{"formula": "Zr4Co", "sg": "Ibam", "xc": "HSE06", "computed bandgap energy [eV]": 0.00}
{"formula": "Fe2PtNi", "sg": "R-3m", "case": "(11-20) slab, film thickness 6.5 Å", "xc": "HSE06", "mean density of states in a window of roughly ±0.2 eV centred on EF [states/eV per atom]": 0.239, "spin polarization near EF [%]": 25.84, "largest local spin magnetic moment μ_spin [μB]": 3.459}